First-principles data

crystal; space group; case; method; remark; result
Ga2TeSe; R-3m, rhombohedral; -; DFT (PBEsol); -; "ρλ figure of merit for c-axis transport 10.46 10⁻¹⁶ Ω m²; ν_VRH 0.336; speed of sound (longitudinal, polycrystalline) 3.781 km s⁻¹; transverse acoustic velocity vT in polycrystalline form 1.881 km s⁻¹; Debye temperature from elastic constants 223.6 K"
TiPdIn; P6_3/mmc, hexagonal; lattice fixed to that of TiPdAl; DFT (PBEsol); -; ρλ figure of merit for c-axis transport 5.009 10⁻¹⁶ Ω m²
TiGeAs; P4/nmm, tetragonal; -; r2SCAN meta-GGA; -; ρλ figure of merit for c-axis transport 51.45 10⁻¹⁶ Ω m²
Hf2NbZn; P4/mmm, tetragonal; -; r2SCAN meta-GGA; doubtful: two programs disagree under PBEsol; ρλ figure of merit for c-axis transport 17.61 10⁻¹⁶ Ω m²
La2Ni2I; P-6m2, hexagonal; -; DFT (PBEsol); -; ρλ figure of merit for c-axis transport 49.28 10⁻¹⁶ Ω m²
TiAgAl3; P3m1, trigonal; -; r2SCAN meta-GGA; -; ρλ figure of merit for c-axis transport 8.504 10⁻¹⁶ Ω m²
Mg2AuZn3; R-3m; -; DFT (PBEsol); -; ρλ figure of merit for c-axis transport 12.54 10⁻¹⁶ Ω m²
RuAl5; P-62m; -; r2SCAN meta-GGA; -; ρλ figure of merit for c-axis transport 12.26 10⁻¹⁶ Ω m²
La2Rh3Au; R-3m, rhombohedral; lattice fixed to that of La2Rh3Ni; r2SCAN meta-GGA; -; ρλ figure of merit for c-axis transport 13.91 10⁻¹⁶ Ω m²
CaAg3Ga2; P6/mmm, hexagonal; -; r2SCAN meta-GGA; -; ρλ figure of merit for c-axis transport 10.20 10⁻¹⁶ Ω m²
Ba2CuN2; I4/mmm; on the lattice of Ca2CuN2; DFT (PBEsol); -; ρλ figure of merit for c-axis transport 63.46 10⁻¹⁶ Ω m²
LaMo2B2N; I4/mmm; -; r2SCAN meta-GGA; -; ρλ figure of merit for c-axis transport 12.32 10⁻¹⁶ Ω m²
W3GeSi2; P4/mmm, tetragonal; -; r2SCAN meta-GGA; -; ρλ figure of merit for c-axis transport 9.011 10⁻¹⁶ Ω m²
Sr2NiCuAs2; P-6m2; -; r2SCAN meta-GGA; doubtful: two programs disagree under PBEsol; ρλ figure of merit for c-axis transport 317.1 10⁻¹⁶ Ω m²
LaRu2Al2B; P4/mmm, tetragonal; -; r2SCAN meta-GGA; -; ρλ figure of merit for c-axis transport 18.89 10⁻¹⁶ Ω m²
LaCo2BGe; I4mm, tetragonal; -; r2SCAN meta-GGA; -; ρλ figure of merit for c-axis transport 10.06 10⁻¹⁶ Ω m²
V4W; R-3m; -; r2SCAN meta-GGA; -; ρλ figure of merit for c-axis transport 5.848 10⁻¹⁶ Ω m²
Li2Cu; P4/mmm, tetragonal; -; DFT (PBEsol); -; ρλ figure of merit for c-axis transport 13.20 10⁻¹⁶ Ω m²
LuCuGe; P6_3mc, hexagonal; -; r2SCAN meta-GGA; -; ρλ figure of merit for c-axis transport 110.0 10⁻¹⁶ Ω m²
Ag2GaAl2; P-3m1, trigonal; -; DFT (PBEsol); -; ρλ figure of merit for c-axis transport 12.69 10⁻¹⁶ Ω m²
Hf4RhAg; P4/mmm; -; r2SCAN meta-GGA; -; ρλ figure of merit for c-axis transport 44.12 10⁻¹⁶ Ω m²
CaLu2SbN; P4/mmm, tetragonal; lattice fixed to that of CaLa2SbN; DFT (PBEsol); -; ρλ figure of merit for c-axis transport 9.817 10⁻¹⁶ Ω m²
YTa2Si2C; P4/mmm, tetragonal; -; r2SCAN meta-GGA; -; ρλ figure of merit for c-axis transport 30.57 10⁻¹⁶ Ω m²
CaAu3B; P-6m2, hexagonal; -; r2SCAN meta-GGA; -; ρλ figure of merit for c-axis transport 8.100 10⁻¹⁶ Ω m²
YRu2Ge2; I4/mmm, tetragonal; lattice fixed to that of CaRu2Ge2; r2SCAN meta-GGA; -; ρλ figure of merit for c-axis transport 11.10 10⁻¹⁶ Ω m²
Y3Cu2Ag; P4/mmm, tetragonal; -; DFT (PBEsol); -; ρλ figure of merit for c-axis transport 14.88 10⁻¹⁶ Ω m²
SrZn2Ge2; P-3m1, trigonal; lattice fixed to that of SrSn2Ge2; r2SCAN meta-GGA; -; ρλ figure of merit for c-axis transport 23.54 10⁻¹⁶ Ω m²
hcp rhodium; P6_3/mmc, hexagonal; under an applied pressure of 4 GPa; DFT-LDA; -; ρλ figure of merit for c-axis transport 2.599 10⁻¹⁶ Ω m²
Zn5Ag; P4/mmm; on the lattice of Au5Ag; DFT (PBEsol); -; ρλ figure of merit for c-axis transport 8.079 10⁻¹⁶ Ω m²
BaRuTe; P-6m2, hexagonal; -; LDA (VWN); -; ρλ figure of merit for c-axis transport 250.3 10⁻¹⁶ Ω m²
Au5Cd; P-62m, hexagonal; -; r2SCAN meta-GGA; -; ρλ figure of merit for c-axis transport 9.235 10⁻¹⁶ Ω m²
CaNiZn4; P-6m2, hexagonal; -; r2SCAN meta-GGA; -; ρλ figure of merit for c-axis transport 8.672 10⁻¹⁶ Ω m²